Calculated properties

DD-RSH-CAM gives a Ru$_{\mathrm{Zn}}$ center in ordered ZnSe$_{0.25}$S$_{0.75}$ (space group P-43m) (an ordered alloy) a highest stable charge state of 2 e and a q$_{min}$ (lowest stable charge state) of -1 e.
r²SCAN+rVV10 predicts that the removal of one surface atom as H2O(g) on initially bare Cu2O(111), after adsorbing 2.4 HCl per nm² (1.24 nm² cell) (remark: not checked against measurements; a rebuilt layer, which a real surface needn't reach; an upper bound) has an E$_{rem}$, lowest value among the sites found, any ligands sourced from the surface of 1.21 eV.